First-principles data

| formula | space group | system | method | remark | result | measured |
|---|---|---|---|---|---|---|
| tetragonal ordered ZnSn₀.₅Ge₀.₅As₂ | I-4, #82 | - | HSE06 | - | theoretical electronic band gap 0.83 eV | - |
| orthorhombic Mg₂HgS₃ | Fdd2, #43 | - | r2SCAN, without spin-orbit coupling, over all directions | - | average electron effective mass 0.28 m_0 | - |
| orthorhombic Sr₃SnO₄ | Pmn2₁, #31 | - | r²SCAN | - | E_form -2.56 eV atom⁻¹ | - |
| tetragonal LiAg₇Zn₁₆Al₈O₃₂ | I-42m, #121 | - | r2SCANh | - | cell volume per atom 11.9 Å^3/atom | - |
| orthorhombic Gd₂O₂(CO₃) | Cmcm, #63 | - | an estimate of Ce³⁺'s light (r2SCAN+U ΔSCF and a learned potential's force constants, scaled to measurement) | - | estimated photon energy of 5d → 4f emission from trivalent cerium 2.82 eV | - |
| monoclinic LiMnB₂O₅ | P2₁/c, #14 | - | r2SCAN+U | - | ρ 3.11 g/cm^3; decomposition energy ΔEd (compound minus competing phases) 34 meV per atom | - |
| triclinic Rb₂PbO₂ | P-1, #2 | - | r²SCAN | - | ρ 5.39 g/cm^3; decomposition energy ΔEd (compound minus competing phases) -14 meV per atom; cohesive energy (E_coh) 3.37 eV atom⁻¹ | - |
| tetragonal YPd₄Al₈ | I4/mmm, #139 | - | r2SCAN+rVV10 | - | net magnetic moment μ 0.00 μB per atom | - |
| FeB-type HfSi | Pnma | - | r²SCAN | - | area-weighted mean surface energy from the Wulff construction 1.811 J m⁻²; surface area fraction of the dominant form on the equilibrium crystal shape 38 %; equilibrium morphology flatness 1.04; elongation of the crystal's equilibrium form 1.18; equilibrium crystal shape (ECS) sphericity Ψ 0.92; E_f of a 5 nm nanoparticle -0.608 eV atom⁻¹ | - |
| tetragonal FeAl | P4/mmm, #123 | transition: Néel | r²SCAN | - | energy of the disordered local moment (DLM) state above the ordered state 216 meV per spin; local magnetic moment ratio m_disordered/m_ordered 97 %; P(spin-disordered) − P(spin-ordered) 0.6 GPa | - |
| monoclinic BiScO₃ | - | - | r²SCAN | - | hydrogenic donor binding energy 8.9 meV; effective Bohr radius of a hydrogenic donor 23.6 Å; static permittivity εs in the screened Coulomb potential of a point charge 34.7 | - |
| tetragonal AgCd₂AlTe₄ | I-42m, #121 | neutral missing Ag atom (V(Ag)) | r2SCAN+rVV10 | - | net magnetic moment of the vacancy supercell relative to the pristine supercell 0.00 μ_B | - |
| monoclinic La₂Cu₅Ga₃ | Pm, #6 | - | r²SCAN | - | cell volume per atom 18.0 Å^3/atom | - |
| tetragonal ZnBeSe₂ | I-42d, #122 | - | G0W0 from r2SCAN (with r2SCAN's spin-orbit coupling added) | - | theoretical spin-orbit-corrected G0W0 minimum direct gap 3.96 eV; theoretical G0W0+SOC direct–fundamental gap difference 0.00 eV | - |
| CdSiP₂ chalcopyrite | - | - | HSE06 with spin-orbit coupling where it matters, averaged at 300 K, over all directions | - | HSE06 mean hole effective mass mh* 0.44 m_0 | hole mass = 0.7 m_e (chalcopyrite) |
| tetragonal AgMg₂GaS₄ | I-42m, #121 | (110) facet | band alignment in G0W0 (on r2SCAN's bands) | from the mean of two faces 0.3 eV apart | G0W0 ionization potential of the most stable surface 7.44 eV; EA (G0W0) 3.68 eV | - |
| orthorhombic Sb₂TeS₂ | Pnma, #62 | - | r2SCAN+rVV10 | - | shear modulus μ 16 GPa; tensile modulus 41 GPa | - |
| cubic Mn₆Ga₂N | Fm-3m, #225 | - | r²SCAN | - | shear modulus μ 68 GPa; tensile modulus 158 GPa | - |
| hexagonal Ti₆GaSi | P-6m2, #187 | (0001) facet | RPBE | on the Ti3Si side of (0001), next to Ti | RPBE activation energy for N₂* dissociation 0.97 eV; N₂ dissociation TS energy (RPBE) -0.988 eV | - |
| monoclinic Bi₄Sb₂S₉ | C2/c, #15 | - | r2SCAN+rVV10 | - | cell volume per atom 27.7 Å^3/atom | - |
| orthorhombic RbBiZnTe₃ | Cmcm, #63 | - | r2SCAN+rVV10 | - | cell volume per atom 34.7 Å^3/atom | - |
| Zn4Te3Se | P-43m | interstitial Al | a hydrogen-like model (on r2SCAN+rVV10's band mass) | a hydrogen-like estimate | DD-RSH-CAM donor transition level below the conduction band minimum 0.02 eV | - |
| trigonal ordered HgSe₀.₅S₀.₅ | P3m1, #156 | (11-20) facet | r2SCAN+rVV10 | - | surface energy γ 0.25 J m⁻² | - |
| cubic Fe₃Ni₁₃ | Im-3m, #229 | - | r²SCAN | - | average energy of a set of vacancies 1.31 eV | - |
| rhombohedral Zn₂InSbO₆ | R3, #146 | - | r²SCAN | - | ρ 6.79 g/cm^3; cohesive energy (E_coh) 4.17 eV atom⁻¹ | - |
| rhombohedral Sr₃Y(BO₃)₃ | R-3, #148 | ion: H, by: interstitial, directions: 1 | r2SCAN (on a learned potential's structures, which DFT didn't relax again where its forces were small, with any size correction from that potential's own relaxations) | - | diffusion barrier of interstitial hydrogen along the most favourable path 0.48 eV | - |
| hexagonal SrZnGe | P6₃/mmc, #194 | - | r²SCAN | - | bulk modulus B 51 GPa | - |
| tetragonal Zr₄CoPd | I422, #97 | - | r²SCAN | - | shear modulus μ 17 GPa; tensile modulus 50 GPa | - |
| ε-InSe | P-6m2 | neutral In vacancy | r2SCAN+rVV10 | - | net magnetic moment of the vacancy supercell relative to the pristine supercell 0.00 μ_B | - |
| Ca7Ag16GaTe16 | P-3m1 | - | HSEsol | - | largest atom-resolved magnetic moment 0.11 μ_B; saturation magnetisation μ_0M_s 0.01 T | - |
| SrCu2O2 | I41/amd | - | r²SCAN | - | electronic part of the relative permittivity at the r²SCAN level 5.59 | - |
| Pd5Pt5In2 | C2/m | (10-1) surface | r²SCAN | - | work function φ 4.71 eV | - |